Calculated properties

Calculations on RuMoN (space group No. 129) with r²SCAN (remark: doubtful: it includes the strain energy of another functional's geometry) yield a ΔHf of 0.28 eV per atom. With GGA-PBEsol, we obtain for Cs6CoZnCl10 (space group I-42m) (-2.4% uniaxial strain along [110], other dimensions held) (remark: doubtful) a calculated energy gap of 0.99 eV.